Simulation summary

With hybrid DFT (HSE06), we obtain for CaOCl [C2/m] a theoretical band gap of 5.5 eV. Calculations on VS2IBr [P-1] with rVV10 yield a bulk modulus of 26 GPa. Calculations on Zn6Se2Te3S [C2] with optB86b-vdW yield a density of states within about 0.4 eV of the Fermi level of 0.294 states/eV per atom. Calculations on GaAuSe2 [P42/m] (-1% isotropic strain within the (110) plane) with hybrid DFT (HSE06) yield a theoretical smallest direct gap of 3.767 eV. Calculations on beta-Al2TiO5 [Cmcm] (+2% uniaxial strain along [001]) with DFT (r2SCAN) yield an energy relative to the unstrained cell of 2.724 meV/atom and a uniaxial stress, positive in tension of 4.143 GPa. Calculations on CuRuHfSi2 [I-4m2] with HISS yield a volume of 14 Å³ per atom. Calculations on GaPdLaSi [R3m] with DFT (r2SCAN) yield a volume of 21 Å³ per atom. With hybrid DFT (HSE06), we obtain for Al4Cu2Rh [R-3m] a volume of 14 Å³ per atom. With GFN1-xTB (tight binding), we obtain for SnGe6Si [I-4] a volume of 25 Å³ per atom. Calculations on Al2In5As7 [R3m] with CAM-B3LYP yield a theoretical smallest direct gap of 3.088 eV. With DFT (r2SCAN), we obtain for AuRbS2 [P4/mbm] a lattice constant a of 7.778 Å, a lattice constant c of 3.546 Å, a density of 5.365 g/cm³, a mean distance to the nearest neighbour of 2.646 Å and a mean distance from S to its 2 nearest neighbours of 2.369 Å. Calculations on KCsP2O4 [C2] with r²SCAN+D3(BJ) yield a mean electronic relative permittivity of 2.984 and a long-wavelength refractive index (mean over directions) of 1.728. Calculations on Ga2AlB3N2Sb4 [Cm] with EV93 yield a theoretical band gap of 0.0 eV. Calculations on WMoNaCs3O8 [P3m1] (+0.5% isotropic strain within the (0001) plane) with DFT (r2SCAN) yield a volume of 21 Å³ per atom. Calculations on InCa2CsCl6 [R3] with DFT (r2SCAN) yield a formation energy of -2.3 eV per atom. With DFT (r2SCAN), we obtain for SbTe2 [C2/m] a mean distance from the Sb site to its 5 nearest neighbours of 3.038 Å. With DFT (PBEsol), we obtain for LiAg9 [P4/mmm] a formation energy of 0.0 eV per atom. With DFT (r2SCAN), we obtain for Ga6P3As2Sb [P-4m2] (lattice fixed to that of In6P3As2Sb) a mean distance to the nearest neighbour of 2.611 Å and a mean distance from the Ga site to its 4 nearest neighbours of 2.635 Å. Calculations on NbO [Pm-3m] with HSE03 yield a density of states within about 0.2 eV of the Fermi level of 0.280 states/eV per atom. Calculations on RhCuAl2 [P63mc] with DFT (PBEsol) yield a formation energy of -0.5 eV per atom. With HSE06+D3, we obtain for Al2MgSe4 [R-3m] a lowest optical phonon at the zone centre (negative if imaginary) of 39.08 cm⁻¹. Calculations on VZn3Cu2 [P4/mmm] with DFT (PBEsol) yield a phonon-limited resistivity at 300 K of 11 μΩ cm. With rMS-RPBEl, we obtain for NaKSeS [P3m1] a hole mass (harmonic mean over directions) of 1.462 m_e. With hybrid DFT (HSE06), we obtain for InBaAs [P3m1] (lattice fixed to that of BaInSb) a theoretical band gap of 1.0 eV. Calculations on V3B4 [Immm] (under uniaxial strain of +1% in the [100] direction) with DFT (r2SCAN) yield a density of states within about 0.2 eV of the Fermi level of 0.383 states/eV per atom, an energy relative to the unstrained cell of 1.603 meV/atom and a uniaxial stress, positive in tension of 6.088 GPa. With HSE06+BSE, we obtain for SnTiBa2O6 [Amm2] a binding energy of the lowest direct exciton of 0.624 eV and a refractive index at 589 nm with excitons of 2.225. Calculations on CaPN [P21/m] with DFT (r2SCAN) yield a formation energy of -1.0 eV per atom. Calculations on Bi2BaO6 [P-31m] with DFT (PBEsol) yield a shear modulus (Hill average) of 30.76 GPa, a Young's modulus (Hill average) of 81.15 GPa, an elastic constant C11 of 154.2 GPa, an elastic constant C12 of 83.94 GPa, an elastic constant C13 of 44.05 GPa and an elastic constant C33 of 79.61 GPa. Calculations on MgHfPt4Zn2 [P4/mmm] (on the lattice of MgHfRh4Zn2) with hybrid DFT (HSE06) yield a theoretical band gap of 0.0 eV. Calculations on Li2MgCdBiSb [Pmm2] with hybrid DFT (HSE06) yield a longest distance from Bi to its first shell of neighbours of 2.955 Å. Calculations on LaScAg2F8 [I4/mmm] with r²SCAN+D3(BJ)-ATM yield a static dielectric constant of 11. Calculations on pyrite-type RuS2 [Pa-3] (at 6 GPa) with PET-OMAD-S (machine-learned potential) (remark: without LO-TO splitting) yield a highest zone-center phonon of 442 cm⁻¹.